Simulation summary

Crystal & Space group & Case & Functional & Remark & Result \\
\hline
Li1 O3 Ta1 & R3c & LiNbO$_{3}$ structure, strained along the (0001) normal, in-plane lattice vectors fixed & DFT-r2SCAN & past the first instability in r2SCAN & true axial stress σ$_{t}$ under 12% tensile strain 25.7 GPa; true axial stress σ$_{t}$ under 15% tensile strain 28.9 GPa; true axial stress σ$_{t}$ under 16.8% tensile strain 30.3 GPa; true axial stress σ$_{t}$ under 17.5% tensile strain 30.7 GPa; true axial stress σ$_{t}$ under 18% tensile strain 30.9 GPa; true axial stress σ$_{t}$ under 18.4% tensile strain 29.7 GPa \\
bare Pt(111) & - & reaction Mo(NtBu)2(NMe2)2 → C12H29MoN4* + H* (by C-H scission; Mo(NtBu)2(NMe2)2 = bis(tert-butylimido)bis(dimethylamido)molybdenum), 1.07 nm² cell & r²SCAN+rVV10 & its electronic state is in doubt & C–H separation at the saddle point for the bond that breaks 1.46 angstrom; lower bound for the imaginary normal-mode frequency of the first-order saddle point 883 cm-1; zero-point correction to the activation energy measured from the separated reactants -0.05 eV \\
4H-SiC & P63mc & Hg on Si's site, on the hexagonal site of Si, net spin 1 μB at charge -1 and 0 μB at charge -2 & DFT-r2SCAN & this method missed its lab check & (−/2−) level relative to the valence band maximum 1.28 eV; (−/2−) level's depth below the conduction band minimum 1.32 eV \\
AlH$_{3}$(N(CH$_{3}$)$_{3}$) adsorbed on the Co (0001) facet & - & - & rev-vdW-DF2 & this method missed its lab check & E$_{ad}$ (negative = bound) -2.90 eV; formation energy w.r.t. Al(s) + CH$_{4}$(g) + NH$_{3}$(g) + H$_{2}$(g) -0.30 eV \\
one added water molecule (whole or as two hydroxyls) in amorphous In-Zn oxide (In:Zn = 1:2) & - & at a site beside a void where it rests at charge 0 as two hydroxyls, with O bonded to Zn at 1.99 Å, Zn at 2.14 Å, In at 2.27 Å, and O bonded to Zn at 2.09 Å, In at 2.17 Å, Fermi level at the conduction band minimum, against water vapour & DFT-r2SCAN & a learned potential made the glass; not checked against measurements, and a related check on crystals missed; without dispersion; one site in one model & formation energy in charge state 0 -1.70 eV \\
CHCCHCCHCHO* + O* → CHCCHCCHCO* + OH* on Ru(0001) & - & - & harmonic transition-state theory on rev-vdW-DF2 & this method missed its lab check on barriers & log10 of the forward reaction rate per site in s⁻¹ at unit coverages and 200 °C -2.0; log10 of the forward reaction rate per site in s⁻¹ at unit coverages and 300 °C 0.7; log10 of the forward reaction rate per site in s⁻¹ at unit coverages and 400 °C 2.7; 300 °C reverse rate constant per site at unit coverages, log10(k/s⁻¹) 2.8 \\
N1 Zr1 & Fm$\bar{3}$m & freestanding NW (wire axis ∥ [100], D = 0.63 nm), 12-atom Zr$_{6}$N$_{6}$ repeat unit, axial transport at 300 K & RPBE on rescaled r²SCAN geometries & not checked against measurements & ballistic-limit conductance (chemical potential shift Δμ = -0.2 eV) 3.09 G₀; ballistic-limit conductance (chemical potential shift Δμ = -0.1 eV) 3.81 G₀; ballistic-limit conductance (chemical potential shift Δμ = +0.1 eV) 4.04 G₀; ballistic-limit conductance (chemical potential shift Δμ = +0.2 eV) 4.74 G₀ \\
a single Ru adatom on two layers of pseudomorphic Ru on Cu(111) & - & - & DFT-PBEsol & the same calculation in r2SCAN+rVV10 missed its lab check on metal adatoms; the adatom is partly embedded, or the surface buckles under it; probably depends on the cell's size; functionals disagree on its spin; the added element's arrangement is assumed & adatom adsorption energy E$_{ads}$ (gas-phase atom as zero, negative if bound) -8.147 eV \\